DFT results

CCCHCC* → CHCC* + C2* on the Sc/Si-terminated ScSi(010) surface (lattice parameters c < a < b) by r²SCAN+rVV10//rev-vdW-DF2 (remark: not checked against measurements; the program warned about an electronic state) => reaction energy (each species adsorbed separately) -0.28 eV